Computed values

Q: What does r2SCAN+D3(BJ) give for a neutral Y-on-Cu antisite (9-fold site) in YCu2Zn (Pnma) (32-atom cell)?
A: The density of electronic states g(E) within roughly 0.4 eV on either side of the Fermi level is 0.492 states/eV per atom.

Q: What does DFT-LDA give for a neutral C vacancy (next to 1 Al, 3 Nb and 2 Ti) in TiAlNb2C4 (P-1) (32-atom cell)?
A: The density of electronic states g(E) within roughly 0.4 eV on either side of the Fermi level is 0.272 states/eV per atom.

Task: estimate the r2SCAN+rVV10 result for HfMn6Ge6 (P6/mmm).
Answer: density of electronic states g(E) within roughly 0.4 eV on either side of the Fermi level 0.356 states/eV per atom, electron spin polarization in an energy window around EF 0.24 % and maximum site-projected spin moment 2.460 Bohr magnetons

Task: estimate the vdW-DF2 result for the point defect Au_Cu in TiCoNiCu (Pmmm) (1/8 substitution).
Answer: density of electronic states g(E) within roughly 0.4 eV on either side of the Fermi level 0.492 states/eV per atom

Q: What does DFT (PBEsol) give for Pt substituting for Ir in Zr2V3Ir (R-3m) (25% Pt) (remark: doubtful: the average over energy may be far from the value at the Fermi level itself, and can even change the other way)?
A: The density of electronic states g(E) within roughly 0.4 eV on either side of the Fermi level is 0.916 states/eV per atom.

Q: What does r2SCAN meta-GGA give for the point defect Au_Ga in D019 Fe3Ga (P6_3/mmc) (1/6 substitution)?
A: The density of electronic states g(E) within roughly 0.4 eV on either side of the Fermi level is 0.658 states/eV per atom, the electron spin polarization in an energy window around EF is -49.85 %, the net spin magnetization integrated over the cell is 46.51 Bohr magnetons and the maximum site-projected spin moment is 2.773 Bohr magnetons.

Q: What does DFT (PBEsol) give for Ni5Zn4In (P4/mmm)?
A: The density of electronic states g(E) within roughly 0.4 eV on either side of the Fermi level is 0.486 states/eV per atom.

Task: estimate the DFT (PBEsol) result for the point defect Hf_Co in B2 CoGa (Pm-3m) (1/16 substitution).
Answer: density of electronic states g(E) within roughly 0.4 eV on either side of the Fermi level 0.574 states/eV per atom, electron spin polarization in an energy window around EF 11.42 %, net spin magnetization integrated over the cell 4.04 Bohr magnetons and maximum site-projected spin moment 0.480 Bohr magnetons